DFT results

Q: What does MACE-MPA-0 (machine-learned potential) give for Cr4CP3 (C2, no. 5)?
A: The cell volume per atom is 10.7 Å³/atom.